Calculated properties

1. CO2 in R-3c, at 3 GPa: HSE06+D3(BJ) lowest optical phonon at the zone centre (negative if imaginary) 42.65 cm⁻¹
2. Cu3AsSe4 in P-43m, at 0.5 GPa: PBEsol lowest optical phonon at the zone centre (negative if imaginary) 58.74 cm⁻¹
3. CaLaZn₄ in F-43m: PET-OMat-S (machine-learned potential) lowest optical phonon at the zone centre (negative if imaginary) 97.95 cm⁻¹
4. L10 AuCu in P4/mmm, -1.6% uniaxial strain along [001]: EAM (force field) lowest optical phonon at the zone centre (negative if imaginary) 143.9 cm⁻¹